Calculated properties

At the GGA-PBEsol level, L12 Co$_{3}$Nb (+0.8% uniaxial strain along [001]) shows an average volume per atom of 11.6 Å³/atom.
At the GGA-PBEsol level, BiZn$_{4}$As$_{2}$ (space group P1) shows an average volume per atom of 20.1 Å³/atom.
At the PET-OMat-S (machine-learned potential) level, Ge$_{7}$Si$_{4}$C$_{3}$ (space group R3m) (+0.8% biaxial strain in the (0001) plane) shows an average volume per atom of 17.7 Å³/atom.
According to HSE, Sn$_{2}$Cu$_{3}$Au$_{3}$ (space group Pmmm) has an average volume per atom of 16.8 Å³/atom.
According to vdW-DF-cx, BiSrBaSbO$_{6}$ (space group F$\bar{4}$3m) has an average volume per atom of 15.9 Å³/atom.
At the r²SCAN level, GaRhRuMn (space group R3m) (at 3 GPa) shows an average volume per atom of 13.3 Å³/atom.
At the PET-OMat-S (machine-learned potential) level, AlGaCuNi (space group F$\bar{4}$3m) shows an average volume per atom of 12.7 Å³/atom.
At the r²SCAN level, Mn3SO8 (space group P2) (remark: not the ground state) shows an average volume per atom of 9.2 Å³/atom.